First-principles data

formula & symmetry & case & method & remark & γ$_{surf}$ [J/m^2] \\
\hline
tetragonal AlFe$_5$Mn$_2$ & I4/mmm & (0 0 1) slab & r2SCAN meta-GGA & - & 2.43 \\
monoclinic Zn$_2$CaTe$_3$ & Cc & (0 1 0) slab & r2SCAN+rVV10 & - & 0.43 \\
monoclinic TiS$_3$ (titanium trisulphide) & P2$_1$/m & (1 0 -1) slab & r2SCAN+D4 & - & 0.33 \\
trigonal Ta$_3$HfC$_2$ & P3m1 & (0001) slab & r2SCAN meta-GGA & - & 2.52 \\
Cd2TeO5 & C2/c & (001) surface & r2SCAN meta-GGA & - & 1.04 \\
B20 RuGe & P2$_1$3 & (2 0 1) slab & r2SCAN+rVV10 & - & 2.20 \\
monoclinic V$_3$Ti$_2$C$_4$ & C2/m & (1 0 1) slab & r2SCAN meta-GGA & - & 2.20 \\
tetragonal ReWTi & P4mm & (1 0 3) slab & r2SCAN meta-GGA & - & 3.17 \\
Cs2(O2)Br & C2/m & (11-2) surface & r2SCAN+rVV10 & perhaps lowered by a distortion & 0.20 \\
hexagonal InRhEr & P-62m & (20-21) slab & r2SCAN meta-GGA & - & 1.27 \\
monoclinic Fe$_{13}$Ge$_2$ & C2/m & (3 1 -1) slab & r2SCAN meta-GGA & - & 2.30 \\
RhSbAs & P21/c & (100) surface & r2SCAN+rVV10 & - & 1.30 \\
monoclinic KCOF$_3$ (potassium trifluoromethanolate) & P2$_1$/c & (0 1 0) slab & r2SCAN+rVV10 & - & 0.23 \\
cubic Nb$_3$Sb$_2$Te$_5$ & I-43m & (2 1 1) slab & r2SCAN meta-GGA & may be polar & 0.87 \\
Ag2CuSbTe4 & I-42m & (110) surface & r2SCAN meta-GGA & - & 0.25 \\
LaPr3Al4O12 & R32 & (01-18) surface & r2SCAN meta-GGA & - & 1.55 \\
Ca2MnO4 & I4/mmm & (001) surface & r2SCAN meta-GGA & - & 0.94 \\
Sn3Te2Se & P-3m1 & (10-11) surface & r2SCAN+rVV10 & - & 0.36 \\
Lu3Au3Bi4 & I-43d & (110) surface & r2SCAN meta-GGA & perhaps lowered by a distortion & 0.74 \\
orthorhombic CuDyEuS$_3$ & Pnma & (1 0 1) slab & r2SCAN+rVV10 & - & 0.78 \\
HoMn2 & P63/mmc & (10-10) surface & r2SCAN meta-GGA & - & 1.32 \\
Ba3MgSi8 & R32 & (11-20) surface & r2SCAN meta-GGA & - & 0.65 \\
monoclinic AgGaSe$_2$O$_8$ & C2/m & (0 0 1) slab & r2SCAN meta-GGA & - & 0.34 \\
scandium orthoaluminate perovskite & - & (1 0 0) slab & r2SCAN meta-GGA & - & 1.82 \\
cubic Zn$_3$Mo & Pm-3m & (1 1 1) slab & r2SCAN meta-GGA & - & 2.04 \\
Er9Fe10Ge10 & Immm & (010) surface & r2SCAN meta-GGA & - & 1.58 \\
stillwellite-type BaBAsO$_5$ & - & (11-20) slab & r2SCAN meta-GGA & - & 0.57 \\
orthorhombic FeZr$_4$N$_2$ & Cmcm & (0 2 1) slab & r2SCAN meta-GGA & - & 2.15 \\
Gd2ReO5 & P4/n & (211) surface & r2SCAN meta-GGA & - & 1.07 \\
monoclinic lutetium sesquioxide & C2/m & (4 0 1) slab & r2SCAN meta-GGA & - & 1.17 \\
HfSnS3 & Pnma & (103) surface & r2SCAN+rVV10 & - & 0.30 \\
(102)-oriented AgCu₂AsTe₄ surface & No. 82 & - & r2SCAN meta-GGA & - & 0.25 \\